DFT results

formula	space group	functional	result
RbNpBr6	C2/m	HSE06	theoretical E_gap 1.44 eV
LaPdAu2	Cmcm	r2SCAN	resistivity × MFP, worst axis 32.9 ×10⁻¹⁶ Ω m²
MgO6PdRh2	Cmmm	r2SCAN	average interband ε₂ between 800 and 2500 nm 7.5
AlLa2Si3Zn4	P-4m2	r2SCAN	Zn–Si nearest-neighbor distance 2.42 Å; Zn–Al nearest-neighbor distance 2.54 Å; La–Si nearest-neighbor distance 3.25 Å
Ga2Pt4ScZn	P4/mmm	r2SCAN	Sc-3d N(E_F) per eV per Sc atom 0.35; Pt-5d N(E_F) per eV per Pt atom 0.18; Zn-3d N(E_F) per eV per Zn atom 0.006; Ga-4s N(E_F) per eV per Ga atom 0.064; Ga-4p N(E_F) per eV per Ga atom 0.29
Br6CsPuSr	P-31c	r2SCAN+rVV10	saturation magnetisation μ_0M_s 0.15 T
PdPt5Y2	Pbam	r2SCAN	density of states at the Fermi energy including spin-orbit interaction 0.66 per eV per atom
C16H8F8I4S2	P-1	r2SCAN+rVV10 shifted to the HSE06 gap	refractive index in the long-wavelength limit 1.87; ε_∞ 3.50; real refractive index (589 nm) 1.93; Δn (long-wavelength limit) 0.485; birefringence at 589 nm 0.566; Abbe value 20